Calculated properties

crystal  symmetry  theory  ΔHf [eV/atom]
nickel iridium gallium germanide NiIr₂Ga₂Ge₂  P4/mmm  r2SCAN meta-GGA  -0.20
SrSc2O4  Cmcm  r2SCAN meta-GGA  -3.63
Co-Zn-Ga compound Co₆ZnGa₅  P3̄m1  r2SCAN meta-GGA  -0.16
Ta-W-Bi compound Ta₂₆W₃Bi  P4/mmm  DFT (PBEsol)  0.03